DFT results

Al₃Sc (Pm3̄m, no. 221), Sᵢ migration, under 1 bar each of H2S and H2, as if the solution stayed dilute and no compound formed
functional: r2SCAN+rVV10 + harmonic transition-state theory on rescaled r2SCAN geometries and vibrations
remark: not checked against measurements
log10 of the permeability in atoms/(m s) (400 °C): -2.3

β-Ga₂O₃ (C2/m, no. 12), Be-on-Ga substitution (BeGa), charge +1, spin 1, on the Ga site with 4 O at a mean 1.84 Å, about C1 symmetry, nucleus: Ga with 6 O at 1.91 to 2.13 Å, 4.25 Å from the atom with the most spin
functional: PBEsol on HSE06 geometries
remark: a lower, rearranged state exists; the isotropic part lacks core polarization
isotropic ⁶⁹Ga hyperfine coupling a: -16.0 MHz
axial ⁶⁹Ga hyperfine coupling b (A∥ = a + 2b): -0.22 MHz

CdI2-type HfS₂, Pt interstitial (Ptᵢ)
functional: r2SCAN+rVV10 with HSE06 band edges
remark: a lower state may be missing
zero phonon line (electron capture at charge +2): 1.04 eV
relaxation energy (electron capture at charge +2): 0.34 eV
mean phonon energy (electron capture at charge +2): 30 meV
lower bound on the Huang Rhys factor (electron capture at charge +2): 11.6
classical barrier to nonradiative capture (electron capture at charge +2): 0.35 eV
emission width at 300 K (electron capture at charge +2): 0.33 eV

heavily vanadium-doped ZnO (P63mc, 6.25% of the zinc replaced, 2.6×10²¹ dopant atoms/cm³), periodic array of neutral dopants, at the undoped r2SCAN lattice, no spin-orbit coupling
functional: LAK on r2SCAN geometries
remark: the same calculation in HSE06 missed its lab check
computed change in the band gap on doping (between the host-like band edges): 0.046 eV

In-Ga-Zn oxide (amorphous, 2:3:1 metal atomic ratio), In atom (bonded to 5 O; 3.39 Å from the defect) at interstitial H (charge -1; as H on metal; nearest metals In at 1.9 Å, In at 2.0 Å, Ga at 3.0 Å, Ga at 3.2 Å and In at 3.4 Å)
functional: LAK on r2SCAN geometries
remark: such values missed their lab check, which had only other elements; a learned potential made the glass; the structure isn't a minimum in HSE06; usually not the lowest form at this charge
quadrupole coupling C_Q of ¹¹⁵In: 208 MHz

SiF₃-N(SiH₃)₂ Si3N4 model cluster at the second transition state of its Si-N bond hydrolysis in pure water, 6 further explicit waters, in pure water, associative path; at this point: H transfer
functional: B3LYP-D4/C-PCM
Si-N distance (bond to the leaving group): 1.739 Å
magnitude of the imaginary frequency: 199 cm-1

zero-bias MIM junction of FE HfO₂(001) (Pca2_1) with Mo(110) on both sides, 8 cation planes thick, bcc Mo strained to fit the film, abrupt single-domain model, polarization counted from cubic fluorite, with 1/2 O removed for each outermost cation at its top interface, polarized toward the top interface
functional: PBEsol on r2SCAN+rVV10 geometries
remark: not checked against measurements; includes any change in the interface's reconstruction
energy change from the stoichiometric interface (relative to O2 at 0 K, uncorrected): 4.64 eV per O removed

otherwise adsorbate-free GaAs(110) surface, reaction CH3* + H* → CH4(g) (recombinative desorption) at two bonded surface atoms (Ga-CH3 and N-H), 1.35 nm² cell
functional: transition-state theory on rev-vdW-DF2//r2SCAN+rVV10
remark: r2SCAN+rVV10 missed its lab check on barriers
log10 of the rate constant of crossing the barrier in s⁻¹ (400 °C): -0.7
log10 of the rate constant of crossing the barrier in s⁻¹ (550 °C): 1.9
log10 of the rate constant of crossing the barrier in s⁻¹ (700 °C): 3.7

OH on S's site in free-standing monolayer GeS (puckered)
functional: HSE06
highest stable charge: 1 e
lowest stable charge: -1 e

OH-terminated α-cristobalite SiO₂(101) with 4.9 single Si-OH groups per nm², band of the bend of OH bonded to Si (mixed with the motion of the slab's own bonds; the lower in wavenumber of 2 such; one mode per cell) at the reacting site after the step O-SiMe3* + ZnEt2 → O-ZnEt* + SiMe3Et (earlier: SiMe3(NMe2) binds at O-H and loses NMe2 as HNMe2), 1.6 nm² cell
functional: rev-vdW-DF2
remark: not checked against measurements; the product may have lower forms; less sure, as it couples to atoms that were held
infrared intensity (per cell, field normal to the surface): 29 km/mol

diffusion of the pair of substitutional Ag and a vacancy on Ni sites along the Σ5 (310)[001] symmetric tilt grain boundary in CsCl-type NiAl
functional: RPBE
remark: not checked against measurements; a lower path may exist
migration barrier (along [001]): 1.90 eV

tetragonal SrTiO₃, Tc-on-Ti substitution (TcTi), net spin 2 μB at charge +1 and 3 μB at charge 0
functional: r2SCAN + one-dimensional multiphonon theory with HSE06 coupling
remark: the carrier changes its orbital on the way; depends on the cell's size; may include a distortion of the host itself; from an extrapolated curve; such values missed their lab check badly, and real capture can be far faster
direct multiphonon capture cross-section at 300 K (hole capture at charge 0): 2.3e-16 cm²

clean Cu₂O(111) surface, etch step CF4(g) → CF3 (near the surface, with no covalent bond to it) + F (on 1 Cu), with the surface's Cu-Cu and Cu-Cu formed (CF4 breaking its C-F bond), 1.24 nm² cell
functional: r2SCAN+rVV10
remark: the surface is metastable, as it has a lower form
F-C distance at the transition state (a bond that the reaction breaks): 2.19 Å

amorphous In-Ga-Zn oxide (In:Ga:Zn = 1:1:2), Ga atom (neighbours O at 1.84, 1.84, 1.88 and 2.11 Å; H at 1.90 Å; nearest metal Zn at 2.94 Å; 1.9 Å from the defect) at an O vacancy holding one H (charge 0; as H on metal; the missing O was bonded to 1 In, 1 Ga and 2 Zn; nearest metals In at 1.6 Å, Zn at 2.3 Å, Zn at 2.4 Å, Ga at 2.4 Å and Ga at 3.5 Å)
functional: LAK on r2SCAN geometries
remark: not checked against measurements; a learned potential made the glass; the isotropic part lacks core polarization; this form is never the stable one in HSE06
isotropic ⁶⁹Ga hyperfine coupling: 83.0 MHz
principal ⁶⁹Ga hyperfine value (smallest in size): 68.0 MHz
principal ⁶⁹Ga hyperfine value (middle in size): 70.0 MHz
principal ⁶⁹Ga hyperfine value (largest in size): 110 MHz

amorphous In-Ga oxide (In:Ga = 1:1), O atom (bonded to 1 In and 2 Ga; 3.45 Å from the defect) at an O vacancy holding one H (charge -1; as H on metal; the missing O was bonded to 3 In and 1 Ga; nearest metals Ga at 1.7 Å, In at 2.0 Å, In at 2.4 Å, In at 2.7 Å and In at 2.9 Å)
functional: r²SCAN
remark: such values missed their lab check; a learned potential made the glass; the structure isn't a minimum in HSE06; it may ionize in a larger cell; metals trap two of the electrons, and in HSE06 such forms are almost never as stable as charge +1; the sign means little, as η is near 1
quadrupole coupling C_Q of ¹⁷O: 4.77 MHz
field-gradient asymmetry η: 0.93

second intermediate in the aqueous cleavage of the Si-N bond of Si(OSiH3)(NH2)2-NHSiH3 (a cluster model of silicon oxynitride) by OH⁻ with N(CH3)4⁺, 3 further explicit waters, etchant at 1 mol/L, its parts already together, associative path; at this point: adduct
functional: B3LYP-D4/C-PCM
Si-N distance (bond to the leaving group): 2.065 Å

CHCCHC/Rh(100)
functional: rev-vdW-DF2
net Bader charge on the adsorbate: -0.65 e
work function change on adsorption (one adsorbate per 1.16 nm²): -0.41 eV
highest harmonic wavenumber of the adsorbate: 3021 cm-1

orthorhombic Hf0.5Zr0.5O2(100) on amorphous SiO2, Hf atom (bonded to 6 O at 1.99 to 2.59 Å and 1 H at 2.03 Å; bonded to the added H; 0.8 Å into the orthorhombic Hf0.5Zr0.5O2 from the interface) at an O vacancy with added 2 H (charge +2; at the interface) in a stack
functional: HSE06 ΔSCF
remark: atoms' shifts narrowly missed their lab check; one small model of the interface; the alloy is an ordered stand-in; the frozen core made Hf's shifts 21% too large in test molecules
core-level Hf 4f binding-energy shift (relative to the same atom without the defect): 0.38 eV

amorphous In-Ga-Zn oxide (In:Ga:Zn = 5:1:6), Zn atom (bonded to 3 O; 3.15 Å from the defect) at an O vacancy with one H 2.7 Å away (charge -1; as H on metal; the missing O was bonded to 1 In, 1 Ga and 1 Zn; the metals nearest to the vacant site are Ga at 1.6 Å, Zn at 1.7 Å, In at 2.3 Å, Zn at 3.2 Å and Zn at 3.7 Å)
functional: LAK on r2SCAN geometries
remark: such values missed their lab check; a learned potential made the glass; it may ionize in a larger cell; metals trap two of the electrons, and in HSE06 such forms are almost never as stable as charge +1
quadrupole coupling C_Q of ⁶⁷Zn: 52.3 MHz

T-phase (P42/nmc) Hf₀.₅Zr₀.₅O₂ (101) film with 6 layers of metal ions and vacuum on both sides, indexed on a 3.6 × 3.6 × 5.2 Å cell, Hf and Zr in alternate planes, with 2 H2O taken up on each face, doped with 1 La for Hf and 1 interstitial H per 45 Å² cell, dopants in the middle layers
functional: r2SCAN on r2SCAN+rVV10 geometries
remark: not checked against measurements
solution energy (taking up hexagonal La2O3 and H2O and giving off monoclinic HfO2): -0.105 eV per La

crystalline Al₂O₃ (R-3c), etch reaction 1/2 Al2O3(s) + 3 HCl(g) + 2 THF(g) → AlCl3(THF)2(g) + 1.5 H2O(g)
functional: RPBE//r2SCAN+rVV10
remark: only r2SCAN+rVV10 has a lab check's verdict
overall reaction energy per atom removed: -0.63 eV

Si, Fe–Au complex (Feᵢ–Au_{Si}), charge 0, spin 3/2, about Cs symmetry, nucleus: Si with 4 Si at 2.35 to 2.41 Å and 1 Fe at 2.64 Å, 2.64 Å from the atom with the most spin
functional: HSE06
net spin on the atom (in its Voronoi cell): 0.008 electrons
net s spin on the atom (in its PAW sphere): 0.002 electrons
net p spin on the atom (in its PAW sphere): 0.005 electrons

Ru(acac)2(CO)2 adsorbed on Ru(10-15) precovered with 5.9 CO per nm², 1.69 nm² cell, acac: acetylacetonate
functional: rev-vdW-DF2
shortest bond from adsorbate Ru to surface Ru: 2.96 Å
shortest bond from adsorbate O to surface Ru: 1.99 Å
shortest bond from adsorbate C to surface Ru: 1.89 Å
longest C-C bond length within the adsorbate: 1.50 Å
longest Ru-O bond length within the adsorbate: 2.10 Å
longest C-O bond length within the adsorbate: 1.36 Å

Co(CO)₄* → Co(CO)₃* + CO* over CoSi(100) terminated by Co and Si, H precoverage 12.8 nm⁻², 1.17 nm² cell
functional: rev-vdW-DF2
remark: this method missed its lab check on clean surfaces' barriers; the clean surface's value is doubtful; further bonds break past the saddle
energy of the transition state less that on the clean surface, both relative to the gas: 1.68 eV

substitutional Sb on the Si site at the Si-terminated CoSi₂(111)/Ta-terminated WC-type TaN(0001) coincidence interface, one solute atom per 0.86 nm², matched at 7:12 surface cells, rotated by 10.9°, TaN strained by -2.2% and -2.2%
functional: RPBE
remark: not checked against measurements; an idealized interface, with no sites tried inside the TaN
segregation energy from a substitutional site in bulk CoSi2 (negative if bound) (most stable site): -0.30 eV

NbB₂ (P6/mmm, no. 191), Cr interstitial (Crᵢ)
functional: optB86b-vdW on r2SCAN geometries
remark: not checked against measurements; it pushes an atom of B off its site
solution energy (against bulk Cr): 6.88 eV

the aqueous reaction HOCl + SiH(OH)(SiH3)2 → HCl + SiH(OH)(SiH3)(OSiH3), undissociated molecules at 1 mol/L in pure water, no explicit solvent
functional: ωB97M-V/C-PCM//B3LYP-D4
remark: checked against only a few measurements
Gibbs energy of reaction at 25 °C: -447.4 kJ/mol

amorphous In-Ga-Zn oxide (In:Ga:Zn = 2:1:2), Zn atom (bonded to 4 O; 2.91 Å from the defect) at an O vacancy with one H 2.2 Å away (charge -1; as H on metal; the missing O was bonded to 2 In and 1 Zn; the metals nearest to the vacant site are Zn at 1.7 Å, In at 2.0 Å, In at 2.4 Å, Zn at 2.9 Å and Ga at 3.5 Å)
functional: r²SCAN
remark: such values missed their lab check; a learned potential made the glass; metals trap two of the electrons, and in HSE06 such forms are almost never as stable as charge +1; the sign means little, as η is near 1
quadrupole coupling C_Q of ⁶⁷Zn: -14.2 MHz
field-gradient asymmetry η: 0.97

anatase TiO₂ (101) (bulk I41/amd, free-standing slab, 4 cation layers), 2×1 cell, with 1 × (O replaced by 2 Cl) on each face per 39 Å² cell
functional: r2SCAN+rVV10
remark: not checked against measurements; the k-mesh can miss a band edge
ionisation energy (mean of both faces): 8.46 eV
electron affinity (mean of both faces): 5.97 eV
computed band gap (counting any surface states): 2.48 eV

amorphous Ga-Zn-O with Ga:Zn = 2:1, O atom (bonded to 2 Ga and 1 Zn; to 2 Ga without the defect; 3.05 Å from the defect) at interstitial H (charge +1; as a hydroxyl; nearest metals Ga at 2.4 Å, Ga at 2.6 Å, Zn at 2.6 Å, Ga at 2.6 Å and Zn at 3.2 Å)
functional: r²SCAN
remark: not checked against measurements; a learned potential made the glass; without the cell's charged background, about 0.2 eV higher per unit of positive charge; with the core hole its sign may differ
initial-state O 1s binding-energy shift (relative to its element's mean in the defect-free film): 0.18 eV
initial-state O 1s binding-energy shift (relative to the same atom without the defect): 0.49 eV

AlN, H–Be complex (Hᵢ–Be_{Al}), charge -1, spin 1/2, about Cs symmetry, nucleus: Al with 4 N at 1.87 to 1.90 Å, 4.0 Å from the atom with the most spin
functional: PBEsol on HSE06 geometries
remark: this charge is never the stable one; the isotropic part lacks core polarization
isotropic ²⁷Al hyperfine coupling a: 27.1 MHz
axial ²⁷Al hyperfine coupling b (A∥ = a + 2b): 2.42 MHz

α-TeO₂, Pd-on-Te substitution (PdTe)
functional: r²SCAN
remark: this charge state isn't settled
Bader charge of the Pd atom (defect charge -3): 0.63 e
Bader charge of the Pd atom (defect charge -4): 0.27 e